ordered Hf0.25Zr0.75Bi (Pmmn), Sn-on-Bi substitution (Sn_Bi) (site 1 of 3), 1 in 16 by r²SCAN -> near-Fermi-level density of states (DOS, window half-width ≈ 0.4 eV) 0.546 states/eV per atom